Task: estimate the LAK result for interstitial F in a TiN(001)/a-ZrO2/TiN(001) stack with an excess of 5.2 O per nm² (2.4 Å from the terminating plane of the electrode at interface 1, density per area 8.6×10¹³ cm⁻²) (remark: one site in one model; only metastable here; includes a wider rearrangement of the stack; not checked against measurements).
Answer: defect formation energy at the electrode Fermi level, referenced to F2 molecules -2.21 eV